Computed values

Within r2SCAN, diffusion of the pair of substitutional Ta and a vacancy on Al sites along the Σ3 (111)[1-10] symmetric tilt grain boundary in CsCl-type IrAl (remark: not checked against measurements) is found to have a ΔE_seg (reference: same defect in bulk IrAl, negative = segregation favored) of -0.35 eV.